Crystal, Case, Theory, Remark, Result
"H-covered buckled-dimer Si0.5Ge0.5(100)-p(2×2) (8.2 H per nm², starting from the bare surface)", 1.23 nm² cell, r2SCAN+rVV10, "a rebuilt layer, which a real surface needn't reach; one random arrangement of the alloy", "q_Ge from Bader analysis before modification, averaged over surface Ge that will bond to 1 added H 0.03 e; mean Bader charge of surface Ge bonded to 1 added H, after modification 0.15 e; mean length of the intact back bonds to Ge, Si before the modification (surface Ge bonded to 1 H of the added atoms) 2.489 Å; mean length of the intact back bonds to Ge, Si after the modification (surface Ge bonded to 1 H of the added atoms) 2.434 Å"
N dangling bond (back-bonded to two Si atoms) with added F near the Si2N2O/Si(001) interface, 4.6 Å into the amorphous Si2N2O from interface 1, HSE06 hybrid DFT, "one site in one model; the site was built around H, so may be tight; a lower structure may be missing; not checked against measurements", "F binding energy (positive if bound) relative to interstitial F 3.3 Å into amorphous Si2N2O, Fermi level at the VBM of Si 0.06 eV; Eb (>0 bound) vs. interstitial F at 3.3 Å in a-Si2N2O, EF at Si mid-gap -1.06 eV; F binding energy, EF at the bottom of the Si conduction band, reference interstitial F 3.3 Å into amorphous Si2N2O, positive when bound -2.19 eV"